crystal & functional & energy change for site exchange with a surface atom [eV] \\
\hline
a single Sn adatom on Rh(110) & GGA-PBEsol & 0.479 \\
Cu_1 on Nb(100) & r²SCAN+rVV10 & 0.693 \\